With rev-vdW-DF2, we obtain for N2H4* + I* -> NH2NH* + HI* on Mo (110) (remark: this method missed its lab check) an activation barrier from the separately adsorbed reactants of 2.04 eV. Calculations on the reaction Ru(EtCp)* + O* → Ru* + cyclo[C(CH2CH3)CHCH(O)CHCH]* on Ru(10-11) with optB88-vdW//rev-vdW-DF2 (remark: the same calculation in rev-vdW-DF2 missed its lab check; the path may rise further; only an estimate, as no saddle converged) yield an activation barrier from the separately adsorbed reactants of 2.04 eV. Calculations on RhCl(PF3)2* + Si* -> Rh(PF3)2* + SiCl* on Rh (111) with r2SCAN+rVV10//rev-vdW-DF2 (remark: the same calculation in rev-vdW-DF2 missed its lab check; the saddle is only one stage's, and another may be higher; DFT didn't follow the whole path; the slab's lower magnetic state isn't used) yield an activation barrier from the separately adsorbed reactants of 0.36 eV. Calculations on the formation of CH3C(O)CC(CH3)O* + OH* from acac* + O* on the Ir(111) facet (acac: acetylacetonate) with rev-vdW-DF2 (remark: this method missed its lab check) yield an activation barrier from the separately adsorbed reactants of 0.83 eV.